First-principles data

Ag (fcc) sigma-9 (221)[1-10] symmetric tilt boundary containing S (most stable site, one solute atom per 0.76 nm²) was studied in r2SCAN meta-GGA, where its d_min(S-Ag) at the S solute equals 2.65 angstrom, its net atomic charge of the S solute (Bader) equals -0.71 e and its Voronoi cell volume of the S solute equals 17.5 Å3.